compound & symmetry & expt. & method & result \\
\hline
Sc2InSe & R3m & - & DFT (r2SCAN) & bulk modulus 73 GPa \\
potassium molybdenum oxide (K$_2$Mo$_3$O$_{10}$) & C2/c & - & r²SCAN shifted to the HSE06 gap & refractive index at long wavelengths 1.93; electronic permittivity 3.74; refractive index at 589 nm 1.98; birefringence at long wavelengths 0.059; birefringence at 589 nm 0.061; Abbe number 26 \\
orthorhombic V$_2$O$_5$ & Pmmn & formation enthalpy -1552 kJ/mol (298 K) & r²SCAN+rVV10 & formation energy -2.5 eV/atom \\
NaUO$_3$Cl & P2$_1$/m & - & r²SCAN+rVV10 & electrons per atom (filled shells, Cl 3p) 5.4; band centre from the valence band top (filled shells, Cl 3p) -1.44 eV \\